Calculated properties

We ran BEEF-vdW (VASP, free layers: 2, k points: 12, layers: 4) on O/Ni(111) at +1.5% strain and found that its O adsorption energy at 1/4 ML coverage is -2.24 eV and its work function change at 1/4 ML is 0.87 eV.

When a-Ti0.50(Si,Ge)0.50/Si0.5Ge0.5 (contact sample 22, dopant: P on Ge, plane 4, site 3, NN: 2 Ge, 2 Si) is calculated with r2SCAN, the change in volume relative to the undoped structure is -1.58 Å3, the energy left over after taking out the dopant atom is 0.00052 eV and the abs(ΔV) remaining after removal of the dopant is 0.24 Å3.

We ran LDA (CP2K, on a learned potential's structure, mesh ang: 28, transmission mesh ang: 130) on a Ru (10-14) grain boundary with O at interstitial site 1, substitutional C at the loose site and substitutional S at the tight site and found that its area-specific resistance (ASR) is 0.918 fΩ m².

When O hopping along Si³⁺-AlH(for O)-Ge(for Si³⁺) at a Si(110)/SiO2 interface, model D (across 13: Si-O-Si 137°) is calculated with PET-MAD (a learned potential), the formation energy with respect to the atom in crystalline silicon is -2.28 eV and the site energy difference (final site minus initial site) is 1.56 eV.

We ran LDA (CP2K, on a learned potential's structure) on a (11-23)-plane grain boundary in elemental Ru and found that its area-specific resistance (ASR) is 0.62 fΩ m².

We ran CCSD(T) at the basis limit on the insertion of Al(SiH3) into H3C-SiH3 and found that its barrier to insertion is 113.31 kJ/mol, its ΔE_rxn is -122.46 kJ/mol and its singlet-to-triplet excitation energy of the inserting species is 142.10 kJ/mol.

When the second configuration of the Cu Σ19(331) GB with interstitial O at site 2 is calculated with r2SCAN, the per-defect segregation energy is -0.94 eV, the grain boundary energy (GBE) is 0.58 J/m^2, the excess volume per unit area is 0.599 Å and the area-specific resistance (ASR) is 0.678 fΩ m².

When a (10-13) ruthenium grain boundary doped with S interstitially in void 1 and substitutionally on the loosely packed Ru site is calculated with PET-MAD (a learned potential), the per-defect segregation energy is -0.75 eV and the excess volume per unit area is 1.25 Å.

When sample 5 of the contact of amorphous Ti0.50Si0.50 on silicon with Si replaced by B at plane 4, site 2 (4 Si neighbours) is calculated with r²SCAN (VASP, unrelaxed, k points: 4), the segregation energy E_seg from the bulk is -0.66 eV and the ΔΦ_Bn is 0.622 eV.

We ran r2SCAN on a Σ11(332) grain boundary in Mo with its roomy atom taken out and found that its per-defect segregation energy is -3.01 eV, its grain boundary energy (GBE) is 1.95 J/m^2, its excess volume per unit area is 0.239 Å and its area-specific resistance (ASR) is 0.868 fΩ m².

When a (10-11) GB in Ru with interstitial C at site 3 and S substituting for Ru at the compressed site is calculated with r²SCAN (our DFT code, on a learned potential's structure, mesh ang: 32), the per-defect segregation energy is -0.7 eV.

We ran HSE06+SOC on the B_Si defect coordinated to 3 Co and 2 Si at site 1 in plane 1 of Si/a-Co0.50Si0.50 junction sample 1 and found that its segregation energy E_seg from the bulk is -0.28 eV and its ΔΦ_Bn is -0.05 eV.